Computed values

According to r2SCAN+rVV10, the band of the rock of SiH3 bonded to Si (mixed with the motion of the slab's own bonds; 4 modes per cell) at the reacting site after the step Si2H6(g) → SiH3* + SiH3* (at two neighbouring top atoms (bare Si and bare Si)) on Si(111) covered with hydrogen except at the reacting site (1.2 nm² cell) (remark: the product may have lower forms) has a mean harmonic wavenumber weighted by IR intensity of 519 cm^-1 and a harmonic frequency with H replaced by D of 419 cm^-1.